Simulation summary

HSE12s run on Au3In3Sb (No. 148), Cd substituting for In (Cd(In)), 1 in 12 (remark: doubtful) finished: average DOS within approximately ±0.4 eV of the Fermi level = 0.301 states/eV per atom
DFT-r2SCAN run on ScAuZnIn (F-43m), Hg substituting for Zn, 1 in 8 finished: average DOS within approximately ±0.4 eV of the Fermi level = 0.330 states/eV per atom
EAM (force field) run on Co2PtNi8(100) surface (No. 12), 18.4 Å film finished: surface formation energy = 2.23 J/m²
DFT-r2SCAN run on TiPtGa (P63/mmc), Hf substituting for Ti, 1 in 12 finished: lattice constant a = 4.384 Å, length of lattice vector c = 5.541 Å, mean distance between the dopant and its 14 nearest neighbours = 2.906 Å, relative change in mean atomic volume = 1.032 %
DFT-PBEsol run on Ta6WMo5(001) surface (No. 71), 6.8 Å film finished: work function Φ = 4.73 eV
SevenNet-0 (machine-learned potential) run on ScB4 (P4/mbm) finished: formation enthalpy = -0.53 eV atom⁻¹
DFT-r2SCAN run on Pb2CdSnTe4 (R3m), (11-20) surface, 4.5 Å film finished: conduction band minimum below the vacuum level = 3.73 eV
DFT-r2SCAN run on Cd5Se2Te3 (No. 8), I substituting for Se (I(Se)), 1 in 6 finished: lattice constant a = 7.907 Å, b = 22.87 Å, length of lattice vector c = 4.579 Å, mean distance between the dopant and its 4 nearest neighbours = 3.094 Å, relative change in mean atomic volume = 3.506 %
DD-r2SCANH run on WO3 (No. 113), Au substituting for W (Au(W)), 1 in 8 finished: calculated gap between the highest occupied and lowest unoccupied levels = 0.000 eV
SOGGA run on Hf3Co2Ge3 (No. 63) finished: formation enthalpy = -0.77 eV atom⁻¹
PET-OMAD-S (machine-learned potential) run on W5Mo (C2/m), (100) surface, 14.2 Å film finished: surface formation energy = 4.29 J/m²
DFT-r2SCAN run on CsLiCdO2(010) surface (No. 2), 16.9 Å film finished: conduction band minimum below the vacuum level = 1.99 eV
rev-vdW-DF2 run on PtSiS3 (No. 12) finished: median energy of optical excitations = 5.071 eV
DFT-PBEsol run on Fe4Rh5Cu(101) surface (No. 123), 11.7 Å film finished: surface formation energy = 2.59 J/m²
DFT (LDA) run on TiMnSb(11-20) surface (No. 194), 6.7 Å film (remark: doubtful) finished: average DOS within approximately ±0.2 eV of the Fermi level = 0.960 states/eV per atom, spin polarization near EF = -28.59 %, highest spin moment of any atom = 3.770 μ_B
DFT-HSE06 run on Sr2NiSi3 (No. 25), Fe substituting for Ni (Fe(Ni)), 1 in 4 (remark: doubtful) finished: substitutional energy = 0.92 eV